Computed values

We ran optB88-vdW on Ge4SnSTe4 (R-3m) (remark: doubtful: the gap is so narrow that the bands may be crossed or inverted) and found that its computed minimum direct band gap is 0.079 eV.
We ran DSH on Ga2SeS (Cm) (uniaxially strained by -3% along [100]) (remark: doubtful: the step to a band edge, which was taken from another method's bands, may not hold here) and found that its computed minimum direct band gap is 3.003 eV.
We ran SOGGA on Ba2CdB2O6 (R-3m) and found that its computed minimum direct band gap is 3.152 eV.
When C5FeO5 (C2/c) is calculated with DD-r²SCANH, the computed minimum direct band gap is 6.870 eV.
We ran HSE06 on strontium molybdate (C2/c) (constrained to the HgMoO4 lattice) and found that its computed minimum direct band gap is 4.476 eV.
When Zr2PtNiGe2 (R3m) is calculated with HSE06, the computed minimum direct band gap is 1.698 eV and the harmonic mean of the directional hole effective masses is 0.502 m_0.
When Ba4Si2N4Br2ICl (P1) (constrained to the Ba4C2N4Br2ICl lattice) is calculated with HSE06, the computed minimum direct band gap is 3.679 eV.
We ran GW (G0W0@HSE06) on MgLa2GeO6 (R-3) and found that its computed minimum direct band gap is 6.850 eV.
When CdMgSSe (Pmm2) is calculated with HSE06, the computed minimum direct band gap is 2.506 eV.
When MgCdHg2Se4 (P-1) (+2.4% biaxial strain in the (010) plane) is calculated with PBEsol, the computed minimum direct band gap is 1.149 eV.
We ran MN12-SX on Na2PdBr6 (R-3) and found that its computed minimum direct band gap is 2.068 eV.
When C4S6 (P2_1/c) is calculated with HSE06+D3(BJ), the computed minimum direct band gap is 2.361 eV and the harmonic mean of the directional hole effective masses is 1.840 m_0.
We ran AM05 on monoclinic aluminum niobate (uniaxially strained by -1.6% along [010]) and found that its computed minimum direct band gap is 3.783 eV.
We ran HSE06 on PbNb2O6 (Pmma) (on the lattice of BaNb2O6) and found that its computed minimum direct band gap is 3.612 eV and its median optical excitation energy is 6.725 eV.
When Ga3Al4P6As (R3m) (+2.4% (0001) biaxial strain) is calculated with evGW0@PBEsol, the computed minimum direct band gap is 2.202 eV.
When Ba3HfMn2O9 (P-3m1) (+1.5% shear, axes [0001] and [11-20]) is calculated with HSE06, the computed minimum direct band gap is 2.725 eV and the largest local magnetic moment (spin contribution) is 2.937 μ_B.